Computed values

formula; method; position of the strongest Raman peak above 50 cm⁻¹ (HSE06) [cm⁻¹]; absolute Raman efficiency of the dominant line above 50 cm⁻¹ at the HSE06 level [10⁻⁹ per cm and steradian]; HSE06-calculated total Raman efficiency S_tot for shifts above 50 cm⁻¹ without LO lines [10⁻⁹ per cm and steradian]; fraction of the total integrated Raman intensity in the strongest peak (HSE06) [%]; highest Γ-point phonon frequency without LO–TO splitting (HSE06) [cm⁻¹]
pyrochlore yttrium hafnate; HSE06; 308; 132.9; 224.3; 59; 806